* α-cristobalite SiO2(101) surface with 4.9 single silanol groups per nm², band of the antisymmetric N-C stretch of CH3 bonded to N (mixed with the rock of CH3 bonded to N; the lower in wavenumber of 2 such; one mode per cell) at the reacting site after the step O-H* + SiMe2(NMe2)2 → O-SiMe(NMe2)2* + CH4, cell covering 1.6 square nanometres: rev-vdW-DF2 (remark: not checked against measurements; the product may have lower forms) IR intensity per cell with the field normal to the surface 0.5 km/mol